Computed values

Compound & Symmetry & Case & Theory & Remark & Substitutional energy [eV] \\
\hline
CuZn$_{2}$AlTe$_{4}$ & No. 121 & In$_{Al}$, 1 in 5 & SevenNet-l3i5 (machine-learned potential) & - & 0.4 \\
Rh$_{3}$Ga$_{5}$ & No. 2 & Al$_{Ga}$ (site 2 of 5), 1 in 20 & DFT (PBEsol) & - & -0.5 \\
SrTa$_{3}$O$_{6}$ & No. 160 & W$_{Ta}$, 1 in 15 & vdW-DF-cx & doubtful: it includes the strain energy of another functional's geometry & 2.1 \\
Ca$_{5}$SbP$_{2}$ & No. 69 & C$_{P}$, 1 in 8 & PET-MAD-S 1.6 (machine-learned potential) & - & 4.3 \\
Pt3In2 & P63/mmc & Sr substituting for In (site 1 of 3), 1 in 16 & DFT (r2SCAN) & doubtful & 0.3 \\
WPt$_{12}$Al$_{3}$ & No. 123 & Hg$_{Al}$ (site 1 of 2), 1 in 6 & DFT (PBEsol) & - & 3.1 \\
SnSi$_{6}$C$_{4}$Ge$_{3}$ & No. 1 & Al$_{Si}$ (site 1 of 6), 1 in 18 & DFT-LDA & doubtful: it includes the strain energy of another functional's geometry & -1.6 \\
In4Al2NP5 & Pm & Si substituting for P (site 4 of 5), 1 in 10 & vdW-DF-cx & doubtful: it includes the strain energy of another functional's geometry & 1.7 \\
LaNi$_{3}$Cu$_{2}$ & No. 191 & Co$_{Cu}$, 1 in 12 & SCAN+rVV10 & doubtful: it includes the strain energy of another functional's geometry & 0.4 \\
beta1-Cu$_{3}$Al & No. 225 & Co$_{Al}$, 1 in 8 & DFT (PBEsol) & doubtful & 1.5 \\
Ca$_{2}$Zn$_{4}$InGa$_{3}$ & No. 115 & Mg$_{In}$, 1 in 4 & optB88-vdW & doubtful: it includes the strain energy of another functional's geometry & -0.1 \\
Sc$_{2}$FeSi$_{2}$ & No. 12 & Pb$_{Si}$ (3-fold site), 1 in 12 & r²SCAN+SOC & - & 2.6 \\
SnWO5 & C2 & In substituting for Sn, 1 in 4 & DFT (PBEsol) & - & 2.1 \\
Ti$_{5}$As$_{2}$S & No. 55 & P$_{S}$, 1 in 4 & DFT (PBEsol) & - & 0.3 \\
ordered Si$_{0.5}$Ge$_{0.5}$ & No. 25 & Mg$_{Si}$ (site 3 of 5), 1 in 16 & r²SCAN+rVV10 & - & 1.8 \\
zinc-blende InSb & F-43m & Ge substituting for In, 1 in 16 & MACE-MPA-0 (machine-learned potential) & - & 0.8 \\